When a sheet of Hg2PBr in R3m (3 layers) is calculated with DFT-LDA, the DOS within ~0.2 eV of EF is 0.136 states/eV per atom.
When CoPtGeSi in Pmn2_1, No. 31 is calculated with GGA-PBE, the DOS within ~0.2 eV of EF is 0.219 states/eV per atom.
We ran GGA-PBE on AgAl5 in C2/m, No. 12 and found that its DOS within ~0.2 eV of EF is 0.348 states/eV per atom.
When a sheet of ZrTe2 in P-3m1 (2 layers) is calculated with DFT-LDA, the DOS within ~0.2 eV of EF is 0.328 states/eV per atom.
When As in Cmce, No. 64 is calculated with rev-vdW-DF2, the DOS within ~0.2 eV of EF is 0.066 states/eV per atom.
We ran r²SCAN on the (10-10) surface of hexagonal ReB2 in P63/mmc (10.1 Å film) and found that its DOS within ~0.2 eV of EF is 0.258 states/eV per atom.
We ran AM05 on a thin (111)-oriented layer of Mo (t ≈ 8 Å, outermost Mo atoms replaced with W) and found that its DOS within ~0.2 eV of EF is 0.658 states/eV per atom.
When the (11-20) surface of YSc in P-6m2 (13.8 Å film) is calculated with GGA-PBE, the DOS within ~0.2 eV of EF is 1.925 states/eV per atom.
We ran r²SCAN on the (110) surface of Ru2PtNi in Pmmm (4.3 Å film) and found that its DOS within ~0.2 eV of EF is 1.498 states/eV per atom.
When a thin (110)-oriented layer of LaSe (slab thickness of about 8 Å) is calculated with GGA-PBEsol, the DOS within ~0.2 eV of EF is 0.622 states/eV per atom.
When a (010) film of NbMo (about 9 Å thick ({110} on the underlying cubic axes), with Re for the outermost Mo) is calculated with RPBE (remark: doubtful), the DOS within ~0.2 eV of EF is 0.783 states/eV per atom.
When D023-ZrGa3 in I4/mmm, No. 139 is calculated with WC, the DOS within ~0.2 eV of EF is 0.256 states/eV per atom.
When a thin (100)-oriented layer of CoPt2Ni3 (≈13-Å-thick layer with the outermost Pt substituted by Al, indices in the ordered crystal's lattice basis) is calculated with GGA-PBE, the DOS within ~0.2 eV of EF is 1.135 states/eV per atom, the spin polarization near EF is -59.57 % and the largest local magnetic moment (spin contribution) is 1.904 μ_B.
We ran WC on Cs2TiPCl in P-6m2 and found that its DOS within ~0.2 eV of EF is 0.546 states/eV per atom, its spin polarization near EF is 82.86 % and its largest local magnetic moment (spin contribution) is 1.118 μ_B.
We ran r2SCAN+rVV10 on NbMoSe4 in Cm and found that its DOS within ~0.2 eV of EF is 0.540 states/eV per atom.
We ran r²SCAN on the (100) facet of face-centered tetragonal In (3.8-Å-thick slab) (remark: doubtful) and found that its DOS within ~0.2 eV of EF is 0.471 states/eV per atom.
We ran GGA-PBEsol on the (110) facet of RuRh2Co2 in I4/mmm, No. 139 (5.6-Å-thick slab) and found that its DOS within ~0.2 eV of EF is 1.492 states/eV per atom, its spin polarization near EF is -23.55 % and its largest local magnetic moment (spin contribution) is 1.876 μ_B.
When C54 TiSi2 is calculated with WC, the DOS within ~0.2 eV of EF is 0.368 states/eV per atom.
We ran GGA-PBE on the (100) facet of TiTaS2 in Imm2, No. 44 (4.9-Å-thick slab) and found that its DOS within ~0.2 eV of EF is 0.536 states/eV per atom.
When the (10-10) facet of Cu2Al3 in P-3m1, No. 164 (14.4-Å-thick slab) is calculated with DFT-LDA (remark: doubtful: the k-mesh, or the interpolation on it, may be too coarse), the DOS within ~0.2 eV of EF is 0.305 states/eV per atom.
When a nanosheet of 2H-TaS2 (number of layers: 1) is calculated with r²SCAN, the DOS within ~0.2 eV of EF is 0.723 states/eV per atom.
When the (111) surface of Sc3In in Pm-3m (10.3 Å film) is calculated with GGA-PBE, the DOS within ~0.2 eV of EF is 1.786 states/eV per atom.
When a thin (11-20)-oriented layer of Si3C (t ≈ 8 Å, outermost Si atoms replaced with Ge) is calculated with GGA-PBE, the DOS within ~0.2 eV of EF is 0.264 states/eV per atom.
When the (010) facet of Lu2AlGaB8 in Amm2, No. 38 (4.6-Å-thick slab) is calculated with GGA-PBEsol, the DOS within ~0.2 eV of EF is 0.383 states/eV per atom.